{"compound": "O6P4S4", "space_group": "I-4c2, no. 120", "method": "r2SCAN+D4", "total magnetic moment per atom [Bohr magnetons per atom]": 0.0}
{"compound": "BF4Rb", "space_group": "R3m, no. 160", "method": "r²SCAN", "total magnetic moment per atom [Bohr magnetons per atom]": 0.0}
{"compound": "NaLiMnO2", "space_group": "Amm2", "method": "PBEsol", "total magnetic moment per atom [Bohr magnetons per atom]": 0.0}
{"compound": "intermetallic RhBeAl", "space_group": "Pnma, no. 62", "method": "r²SCAN", "total magnetic moment per atom [Bohr magnetons per atom]": 0.0}
{"compound": "Bi-I", "method": "PBE", "total magnetic moment per atom [Bohr magnetons per atom]": 0.0}
{"compound": "Ta3BeB8", "space_group": "Fmm2", "method": "r²SCAN", "total magnetic moment per atom [Bohr magnetons per atom]": 0.0}
{"compound": "intermetallic Pa2Rh2Sn", "space_group": "P4/mbm, no. 127", "method": "r²SCAN", "total magnetic moment per atom [Bohr magnetons per atom]": 0.0}
{"compound": "barium palladium oxide (BaPdO3)", "space_group": "P63/mmc, no. 194", "method": "PBE", "total magnetic moment per atom [Bohr magnetons per atom]": 0.0}